DFT results

At the transition-state theory on rev-vdW-DF2//r²SCAN+rVV10 level, the reaction [O]* + MoCl5 → Cl* + [O]MoCl4 at a full inhibitor layer of butanoic acid (bound by nPrCOOH → C4H7O* + O* + ½ H2; 3.9 per nm²) on bare Mo(110) slab (1.54 nm² supercell, gas pressure 10 Pa) (remark: not checked against measurements; the adsorbed precursor is ionized, so this holds only at about one per cell; with estimated vibrations) shows a log10(r_net / s⁻¹) per site at 250 °C, competing reactions neglected of -1.5, a log10(r_net / s⁻¹) per site at 400 °C, competing reactions neglected of -1.4 and a log10(r_net / s⁻¹) per site at 550 °C, competing reactions neglected of -1.3.
According to transition-state theory on rev-vdW-DF2//r²SCAN+rVV10, the reaction [C6H4N3]* + RuO4 → [C6H4N3]O2RuO2* at a full inhibitor layer of benzotriazole (bound by benzotriazole + OH* → C6H4N3* + H2O; 2.1 per nm²), less one molecule per cell, on non-crystalline SiO₂ with 4.1 surface OH groups per square nanometer (1.45 nm² supercell, gas pressure 10 Pa) (remark: not checked against measurements; a higher saddle may lie on the way; an unconfirmed saddle; one patch of a glass that a learned potential made; the product can fall back, so it assumes a further step that takes 1 s; the reference layer relaxed to a lower form; the slab has a lower form; with estimated vibrations) has a log10(r_net / s⁻¹) per site at 150 °C, competing reactions neglected of -5.6, a log10(r_net / s⁻¹) per site at 250 °C, competing reactions neglected of -6.9 and a log10(r_net / s⁻¹) per site at 350 °C, competing reactions neglected of -7.7.
According to transition-state theory on optB88-vdW//r²SCAN+rVV10, the reaction Ru(tmm)(CO)3 → C7H5O3Ru* + H* (by C-H scission; Ru(tmm)(CO)3 = tricarbonyl(trimethylenemethane)ruthenium) at a full inhibitor layer of C6H6 (bound by C6H6 → C6H6*; 2.5 per nm²) on bare Ru(0001) slab (1.57 nm² supercell, gas pressure 10 Pa) (remark: not checked against measurements; an inhibitor lifts off the surface, over an unknown barrier; from a constrained structure, not a true saddle; includes a rearrangement of the surface; the inhibitors move aside, over an unknown barrier; the top may be a constrained point on the way into the layer; with estimated vibrations) has a log10(r_net / s⁻¹) per site at 150 °C, competing reactions neglected of -6.1, a log10(r_net / s⁻¹) per site at 250 °C, competing reactions neglected of -5.2 and a log10(r_net / s⁻¹) per site at 350 °C, competing reactions neglected of -4.6.
At the transition-state theory on r²SCAN+rVV10 level, the reaction OH* + BuPO3H2 → O2P(OH)Bu* + H2O (BuPO3H2 = butylphosphonic acid) on non-crystalline Al₂O₃ with 7.2 surface OH groups per square nanometer (1.11 nm² supercell, gas pressure 10 Pa) (remark: this method missed its lab check on sticking probabilities; no saddle was found; one patch of a glass that a learned potential made; other bonds change too; the path is probably at a poor site; the slab has a lower form; with estimated vibrations) shows a log10(r_net / s⁻¹) per site at 150 °C, competing reactions neglected of -8.0, a log10(r_net / s⁻¹) per site at 250 °C, competing reactions neglected of -3.1, a log10(r_net / s⁻¹) per site at 350 °C, competing reactions neglected of 0.1 and a log10(r_net / s⁻¹) per site at 450 °C, competing reactions neglected of 2.2.
According to transition-state theory on optB88-vdW//r²SCAN+rVV10, the reaction SiMe2(NMe2)2 → SiMe2(NMe2)* + NMe2* (SiMe2(NMe2)2 = bis(dimethylamino)dimethylsilane) on clean (100)-oriented TiN surface (1.16 nm² supercell, gas pressure 10 Pa) (remark: r2SCAN+rVV10 missed its lab check on sticking probabilities; the product can fall back, so it assumes a further step that takes 1 s) has a log10(r_net / s⁻¹) per site at 150 °C, competing reactions neglected of -1.7, a log10(r_net / s⁻¹) per site at 250 °C, competing reactions neglected of -2.6, a log10(r_net / s⁻¹) per site at 350 °C, competing reactions neglected of -4.3 and a log10(r_net / s⁻¹) per site at 450 °C, competing reactions neglected of -5.8.
At the transition-state theory on HSE06-D3(BJ)//r²SCAN+rVV10 level, the reaction N-H* + HfCl4 → N-HfCl3* + HCl on amorphous Si3N4 with 4.3 F and 4.3 NH per nm² (1.16 nm² cell, gas at 10 Pa) (remark: r2SCAN+rVV10 missed its lab check on sticking probabilities; its edge-sharing tetrahedra may be unusually reactive; one patch of a glass that a learned potential made; the slab has a lower form; with estimated vibrations) shows a log10(r_net / s⁻¹) per site at 150 °C, competing reactions neglected of 0.2, a log10(r_net / s⁻¹) per site at 250 °C, competing reactions neglected of 0.3, a log10(r_net / s⁻¹) per site at 350 °C, competing reactions neglected of 0.3 and a log10(r_net / s⁻¹) per site at 450 °C, competing reactions neglected of 0.3.
At the transition-state theory on HSE06-D3(BJ)//r²SCAN+rVV10 level, the reaction O-H* + Ru(EtCp)2 → O-Ru(EtCp)* + EtCpH (Ru(EtCp)2 = bis(ethylcyclopentadienyl)ruthenium) on hydroxylated monoclinic ZrO2(-111), with 4.5 bridging OH per nm² (1.33 nm² cell, gas at 10 Pa) (remark: r2SCAN+rVV10 missed its lab check on sticking probabilities; an upper limit) shows a log10(r_net / s⁻¹) per site at 150 °C, competing reactions neglected of -12.2, a log10(r_net / s⁻¹) per site at 250 °C, competing reactions neglected of -9.6, a log10(r_net / s⁻¹) per site at 350 °C, competing reactions neglected of -8.4 and a log10(r_net / s⁻¹) per site at 450 °C, competing reactions neglected of -7.4.
At the transition-state theory on r²SCAN+rVV10 level, the reaction O-H* + HfCp2Me2 → O-Hf(C5H5)2Me* + CH4 (HfCp2Me2 = bis(cyclopentadienyl)dimethylhafnium) at a full inhibitor layer of acetylacetone (enol) (bound by Hacac + OH* → C5H7O2* + H2O; 3.3 per nm²), less one molecule per cell, on amorphous HfO2 with 6.7 OH per nm² (1.19 nm² cell, gas at 10 Pa) (remark: not checked against measurements; a higher saddle may lie on the way; a spectator ligand has slipped on or left its metal; an unconfirmed saddle; one patch of a glass that a learned potential made; the separated products may be too high; with estimated vibrations) shows a log10(r_net / s⁻¹) per site at 150 °C, competing reactions neglected of -24.8, a log10(r_net / s⁻¹) per site at 250 °C, competing reactions neglected of -20.5 and a log10(r_net / s⁻¹) per site at 350 °C, competing reactions neglected of -17.7.
At the transition-state theory on optB88-vdW//r²SCAN+rVV10 level, the reaction Hf(NMe2)4 → Hf(NMe2)3* + NMe2* (Hf(NMe2)4 = tetrakis(dimethylamido)hafnium) at a full inhibitor layer of hexamethyldisilazane (bound by SiMe3(NHSiMe3) → Si2C6H18N* + ½ H2; 2.0 per nm²) on bare W(110) (1.48 nm² cell, gas at 10 Pa) (remark: not checked against measurements; from a constrained structure, not a true saddle; the final products' energy is unknown; the inhibitors move aside, over an unknown barrier; with estimated vibrations) shows a log10(r_net / s⁻¹) per site at 150 °C, competing reactions neglected of -38.0, a log10(r_net / s⁻¹) per site at 250 °C, competing reactions neglected of -32.1 and a log10(r_net / s⁻¹) per site at 350 °C, competing reactions neglected of -28.0.
According to transition-state theory on rev-vdW-DF2//r²SCAN+rVV10, the reaction Mo(NMe2)4 → C8H23MoN4* + H* (by C-H scission; Mo(NMe2)4 = tetrakis(dimethylamido)molybdenum) on bare Cu(111) slab (0.88 nm² supercell, gas pressure 10 Pa) (remark: this method missed its lab check on sticking probabilities; assumes that the H is carried off; crowded by its periodic images; with estimated vibrations) has a log10(r_net / s⁻¹) per site at 150 °C, competing reactions neglected of 2.6, a log10(r_net / s⁻¹) per site at 250 °C, competing reactions neglected of 1.3, a log10(r_net / s⁻¹) per site at 350 °C, competing reactions neglected of 0.5 and a log10(r_net / s⁻¹) per site at 450 °C, competing reactions neglected of 0.0.
According to transition-state theory on optB88-vdW//r²SCAN+rVV10, the reaction [C4H9S]* + MoO2Cl2 → Cl* + [C4H9S]MoO2Cl at a full inhibitor layer of butanethiol (bound by BuSH + OH* → C4H9S* + H2O; 3.1 per nm²), less one molecule per cell, on non-crystalline Ta₂O₅ with 4.7 surface OH groups per square nanometer (1.27 nm² supercell, gas pressure 10 Pa) (remark: not checked against measurements; one patch of a glass that a learned potential made; the slab has a lower form; with estimated vibrations) has a log10(r_net / s⁻¹) per site at 250 °C, competing reactions neglected of 4.1, a log10(r_net / s⁻¹) per site at 400 °C, competing reactions neglected of 3.6 and a log10(r_net / s⁻¹) per site at 550 °C, competing reactions neglected of 2.9.